Computed values

With r2SCAN, we obtain for rhombohedral C$_4$Mg$_3$O$_{12}$Sn (space group R32, #155) a C–O nearest-neighbor distance of 1.28 Å, a Mg–O nearest-neighbor distance of 2.03 Å and a Sn–O nearest-neighbor distance of 2.48 Å.

With r²SCAN+rVV10, we obtain for Fr2SCl6 (space group Fm-3m) a S–Cl nearest-neighbor distance of 2.34 Å and a Fr–Cl nearest-neighbor distance of 3.65 Å.

With r²SCAN+rVV10, we obtain for monoclinic CaCl$_8$Pu$_2$ (space group C2/m, #12) a Ca–Cl nearest-neighbor distance of 2.70 Å and a Pu–Cl nearest-neighbor distance of 2.73 Å.

Calculations on SrW4O12 (space group Im-3m) with r²SCAN+U yield a W–O nearest-neighbor distance of 1.92 Å and a Sr–O nearest-neighbor distance of 2.68 Å.

Calculations on cubic Br$_6$Fr$_2$Po (space group Fm$\bar{3}$m, #225) with r²SCAN+rVV10 yield a Po–Br nearest-neighbor distance of 2.77 Å and a Fr–Br nearest-neighbor distance of 3.90 Å.

Calculations on Ba3Pd2As4 (space group C2/m) with r²SCAN+rVV10 yield a Pd–As nearest-neighbor distance of 2.45 Å, a Ba–Pd nearest-neighbor distance of 3.38 Å and a Ba–As nearest-neighbor distance of 3.39 Å.

With r²SCAN+rVV10, we obtain for triclinic C$_{18}$H$_{26}$N$_6$O$_{10}$ (space group P$\bar{1}$, #2) a H–O nearest-neighbor distance of 0.98 Å, a H–N nearest-neighbor distance of 1.04 Å, a C–H nearest-neighbor distance of 1.07 Å, a C–O nearest-neighbor distance of 1.24 Å, a closest N–N contact distance of 1.32 Å and a C–N nearest-neighbor distance of 1.35 Å.

Calculations on cubic IrNi$_4$Sc (space group F$\bar{4}$3m, #216) with r2SCAN yield a closest Ni–Ni contact distance of 2.34 Å, a Ni–Ir nearest-neighbor distance of 2.77 Å and a Sc–Ni nearest-neighbor distance of 2.77 Å.

Calculations on tetragonal F$_{10}$Na$_4$Pa (space group P4/m, #83) with r2SCAN yield a closest F–F contact distance of 2.00 Å, a Pa–F nearest-neighbor distance of 2.20 Å and a Na–F nearest-neighbor distance of 2.30 Å.

Calculations on monoclinic Ac$_2$CdO$_6$Zr (space group P2$_1$/c, #14) with r2SCAN yield a Zr–O nearest-neighbor distance of 2.09 Å, a Cd–O nearest-neighbor distance of 2.31 Å and an Ac–O nearest-neighbor distance of 2.48 Å.

With r2SCAN, we obtain for monoclinic FeLiSe$_3$V (space group P2$_1$/m, #11) a Fe–Se nearest-neighbor distance of 2.35 Å, a V–Se nearest-neighbor distance of 2.55 Å and a Li–Se nearest-neighbor distance of 2.68 Å.

With r2SCAN, we obtain for monoclinic Hf$_2$P$_2$Ti$_3$ (space group C2/m, #12) a Ti–P nearest-neighbor distance of 2.49 Å and a Hf–P nearest-neighbor distance of 2.68 Å.

With r²SCAN+U+rVV10, we obtain for cubic Cl$_8$MnTl$_6$ (space group Fm$\bar{3}$m, #225) a Mn–Cl nearest-neighbor distance of 2.58 Å and a Tl–Cl nearest-neighbor distance of 3.14 Å.

With r²SCAN+rVV10, we obtain for triclinic C$_6$H$_5$N$_3$O$_4$ (space group P$\bar{1}$, #2) a H–N nearest-neighbor distance of 1.02 Å, a C–H nearest-neighbor distance of 1.08 Å, an O–N nearest-neighbor distance of 1.22 Å and a closest C–C contact distance of 1.38 Å.

With r²SCAN+rVV10, we obtain for Rb5AuBr4 (space group I4/mmm) a Rb–Au nearest-neighbor distance of 3.42 Å and a Rb–Br nearest-neighbor distance of 3.42 Å.

With r2SCAN, we obtain for rhombohedral O$_{12}$Te$_3$Tl$_2$U (space group R$\bar{3}$m, #166) a Te–O nearest-neighbor distance of 1.93 Å, a U–O nearest-neighbor distance of 2.14 Å and a Tl–O nearest-neighbor distance of 3.09 Å.